## Σ39 (752)[-111] symmetric tilt grain boundary in fcc Al
RPBE results
remark: not checked against measurements; the work of separation may be too high
work of separation: 1.31 J/m²

## the (203)[010] symmetric tilt grain boundary in C11b WSi2
r²SCAN results
remark: not checked against measurements; a lower structure may exist
work of separation: 3.35 J/m²

## 7 F atoms per nm² between two MnP-type NiSi(010) crystals, lower layer first, close-packed rows parallel
RPBE results
remark: the same calculation in r2SCAN missed its lab check; an idealized interface; a lower structure may exist
work of separation (at the weakest cut): 0.54 J/m²

## asymmetric Σ3 (33-2)//(-1 -1 14) tilt boundary about [1-10] in BCC Mo
r²SCAN results
remark: not checked against measurements
work of separation: 5.41 J/m²

## Σ25 (534)[11-2] symmetric tilt grain boundary in CsCl-type NiAl
PBEsol results
remark: not checked against measurements; the work of separation may be too high; may not be converged; the cut leaves faces that lie above the crystal's plain ones
work of separation: 3.59 J/m²

## Σ9 (221) twin boundary in B20 CoSi
r²SCAN results
remark: not checked against measurements; r2SCAN probably overstates its magnetism
work of separation: 3.48 J/m²

## (31-43) twin interface in Re (hcp)
r²SCAN results
remark: not checked against measurements
work of separation: 5.70 J/m²

## Σ19(331) STGB with a [1-10] tilt axis in bcc-Ta
r²SCAN results
remark: not checked against measurements; may depend on the cell's size
work of separation: 4.28 J/m²